Calculated properties

Q: What does r2SCAN on r2SCAN+rVV10 geometries give for an In atom (in C2H6In; bonded to 2 C, and to Si of the surface) of the adsorbed product of the step Si-H* + InMe3 → Si-InMe2* + CH4 on Si(100)-(2×1), with one H on each dimer atom (coverage 0.85 per nm²) (remark: the product may have lower forms)?
A: The ground-state q$_{Bader}$(In) is 0.96 e, the atoms-in-molecules (AIM) charge on In with the core vacancy present and its charge counted is 1.13 e and the gain in QTAIM electron population of the adsorbate due to the core hole (exaggerates the charge transfer) is 0.54.

Task: estimate the r2SCAN on r2SCAN+rVV10 geometries result for a surface In atom (bonded to 3 P, and to Cl of the adsorbate; 0.3 Å below the adsorbate-free surface's top heavy atom) beside the adsorbed product of the step MoO2Cl2 → MoO2Cl* + Cl* on pristine InP (110) facet (adsorbate coverage of 0.68 per nm²) (remark: the product may have lower forms).
Answer: ground-state q$_{Bader}$(In) 1.08 e and atoms-in-molecules (AIM) charge on In with the core vacancy present and its charge counted 1.27 e